DFT results

Crystal & Case & Method & Remark & Result \\
\hline
the reaction Al(CH3CH(CH2)CH3)(EtCp)* → Al(CH3CH(CH2)CH3)* + (EtCp)* on Al/Ni-terminated NiAl(110) & - & harmonic transition-state theory on rev-vdW-DF2 & this method missed its lab check on barriers & log10 of the forward rate constant in s⁻¹ (200 °C) 8.2; log10 of the forward rate constant in s⁻¹ (300 °C) 8.9; log10 of the forward rate constant in s⁻¹ (400 °C) 9.4; log10 of the backward rate constant in s⁻¹ (300 °C, per site at unit coverages) 9.1 \\
a-SiO2 (4.1 OH/nm²) & RuO4 adsorbed on a full inhibitor layer of acetic acid (bound by AcOH + OH* → C2H3O2* + H2O; 3.4 per nm²), 1.45 nm² supercell & optB88-vdW//r2SCAN+rVV10 & not checked against measurements; one patch of a glass that a learned potential made; the slab has a lower form & molecular adsorption energy (negative if bound) -0.63 eV \\